HSE06 gives Ca23PbGe4O32 in No. 65 a magnetic moment of 0.00 μB/atom.
HSE06 predicts that Y2(CN2)3 in R-3c has a magnetic moment of 0.00 μB/atom.